First-principles data

Zr3GaN2 (P6_3/mmc); r2SCAN; per-atom electron population of the occupied N(2p) states: 4.1; occupied N 2p band centre relative to EF: -5.09 eV
InHg2KSe4 (I222); r2SCAN+rVV10; per-atom electron population of the occupied K(3p) states: 6.0; VBM-referenced center of mass of the occupied K 3p partial DOS: -12.78 eV; per-atom electron population of the occupied Hg(5d) states: 9.9; VBM-referenced center of mass of the occupied Hg 5d partial DOS: -6.43 eV; per-atom electron population of the occupied In(5s) states: 1.0; VBM-referenced center of mass of the occupied In 5s partial DOS: -5.55 eV